Calculated properties

According to LDA, a neutral O monovacancy (next to 1 Hf, 1 Nb and 1 Ti) in monoclinic TiHf2NbO8 (C2/m, monoclinic) (36-atom supercell) has an average displacement of first-nearest-neighbor atoms away from the defect site of -0.110 Å and a greatest distance moved by any host atom of 0.196 Å.

According to PBEsol, a neutral Nb monovacancy (site 2 of 2) in orthorhombic Nb2WVO8 (Cmm2, orthorhombic) (24-atom supercell) (remark: not the ground state) has an average displacement of first-nearest-neighbor atoms away from the defect site of 0.148 Å and a greatest distance moved by any host atom of 0.355 Å.

At the PBEsol level, a neutral Sr monovacancy in hexagonal NaSrAs (P-62m, hexagonal) (27-atom supercell) shows an average displacement of first-nearest-neighbor atoms away from the defect site of -0.033 Å and a greatest distance moved by any host atom of 0.531 Å.

At the rev-vdW-DF2 level, a neutral Se vacancy in WMo3Se2Te6 (Pmm2) (24-atom cell) shows an average displacement of first-nearest-neighbor atoms away from the defect site of -0.034 Å and a greatest distance moved by any host atom of 0.082 Å.

According to LDA, a neutral K monovacancy in orthorhombic KCoO2 (Cmme, orthorhombic) (32-atom supercell) has an average displacement of first-nearest-neighbor atoms away from the defect site of 0.071 Å and a greatest distance moved by any host atom of 0.121 Å.

At the PBEsol level, a neutral Cd-on-Mg antisite in tetragonal Mg2CdZnO4 (P4/mmm, tetragonal) (32-atom supercell) shows an average displacement of first-nearest-neighbor atoms away from the defect site of 0.120 Å and a greatest distance moved by any host atom of 0.128 Å.

According to PBE+D3(BJ), a neutral Zr vacancy in Hf2ZrS6 (P-3m1) (36-atom cell) has an average displacement of first-nearest-neighbor atoms away from the defect site of -0.037 Å and a greatest distance moved by any host atom of 0.056 Å.

At the PBEsol level, a neutral Li monovacancy (5-fold site) in hexagonal Li8TiO6 (P63cm, hexagonal) (30-atom supercell) shows an average displacement of first-nearest-neighbor atoms away from the defect site of 0.052 Å and a greatest distance moved by any host atom of 0.256 Å.

At the PBEsol level, a neutral Hf monovacancy in trigonal Hf2TaC3 (P-3m1, trigonal) (24-atom supercell) shows an average displacement of first-nearest-neighbor atoms away from the defect site of 0.066 Å and a greatest distance moved by any host atom of 0.072 Å.

According to PBE+D3(BJ), a neutral Ta monovacancy in hexagonal TaMoS4 (P-6m2, hexagonal) (24-atom supercell) has an average displacement of first-nearest-neighbor atoms away from the defect site of 0.022 Å and a greatest distance moved by any host atom of 0.069 Å.

According to PBEsol, a neutral Ca monovacancy in sphene (CaTiSiO5) (C2/c, monoclinic) (32-atom supercell) has an average displacement of first-nearest-neighbor atoms away from the defect site of 0.065 Å and a greatest distance moved by any host atom of 0.290 Å.

According to PBEsol, a neutral S monovacancy (site 1 of 2) in rhombohedral AlIn3S6 (R3, rhombohedral) (30-atom supercell) has an average displacement of first-nearest-neighbor atoms away from the defect site of -0.066 Å and a greatest distance moved by any host atom of 1.069 Å.

At the PBE level, a neutral Bi vacancy in Bi3Sb5 (R3m) (32-atom cell) shows an average displacement of first-nearest-neighbor atoms away from the defect site of -0.664 Å and a greatest distance moved by any host atom of 1.841 Å.

At the r2SCAN+D3(BJ) level, a neutral Se monovacancy (site 2 of 3) in trigonal HfSnSSe3 (P3m1, trigonal) (24-atom supercell) shows an average displacement of first-nearest-neighbor atoms away from the defect site of 0.015 Å and a greatest distance moved by any host atom of 0.606 Å.

At the r2SCAN+D3(BJ) level, a neutral Sb monovacancy (site 1 of 3) in monoclinic BiSb3Se6 (Cm, monoclinic) (30-atom supercell) shows an average displacement of first-nearest-neighbor atoms away from the defect site of 0.040 Å and a greatest distance moved by any host atom of 0.320 Å.

According to rev-vdW-DF2, a neutral Mo monovacancy in hexagonal NbMoSe2Te2 (P-6m2, hexagonal) (24-atom supercell) has an average displacement of first-nearest-neighbor atoms away from the defect site of -0.072 Å and a greatest distance moved by any host atom of 0.083 Å.

According to PBE, a neutral Li-on-C antisite in orthorhombic LiC (Immm, orthorhombic) (32-atom supercell) has an average displacement of first-nearest-neighbor atoms away from the defect site of -0.195 Å and a greatest distance moved by any host atom of 0.963 Å.

At the PBEsol level, a neutral Ga-on-Al antisite (site 1 of 6) in monoclinic YGaAl6N8 (Pm, monoclinic) (32-atom supercell) shows an average displacement of first-nearest-neighbor atoms away from the defect site of 0.045 Å and a greatest distance moved by any host atom of 0.064 Å.

At the r2SCAN level, a neutral Al vacancy (4-fold site) in SrAl4 (I4/mmm) (45-atom cell) shows an average displacement of first-nearest-neighbor atoms away from the defect site of -0.101 Å and a greatest distance moved by any host atom of 0.104 Å.

At the r2SCAN level, a neutral Rb monovacancy in rock-salt RbBr (Fm-3m, cubic) (32-atom supercell) shows an average displacement of first-nearest-neighbor atoms away from the defect site of 0.118 Å and a greatest distance moved by any host atom of 0.118 Å.

According to PBE+D3(BJ), a neutral Se-on-W antisite (site 1 of 2) in orthorhombic NbW2MoSe8 (Pmm2, orthorhombic) (24-atom supercell) has an average displacement of first-nearest-neighbor atoms away from the defect site of 0.104 Å and a greatest distance moved by any host atom of 0.183 Å.

According to PBEsol, a neutral Si-on-Te antisite in tetragonal Hf2GeSiTe2 (P-4m2, tetragonal) (24-atom supercell) has an average displacement of first-nearest-neighbor atoms away from the defect site of -0.037 Å and a greatest distance moved by any host atom of 0.064 Å.

At the PBE+D3(BJ) level, a neutral Mo monovacancy in orthorhombic WMoSe3Te (Imm2, orthorhombic) (24-atom supercell) shows an average displacement of first-nearest-neighbor atoms away from the defect site of 0.015 Å and a greatest distance moved by any host atom of 0.466 Å.

At the PBEsol level, a neutral Al monovacancy (site 3 of 5) in monoclinic InAl5N6 (Cm, monoclinic) (24-atom supercell) shows an average displacement of first-nearest-neighbor atoms away from the defect site of 0.184 Å and a greatest distance moved by any host atom of 0.208 Å.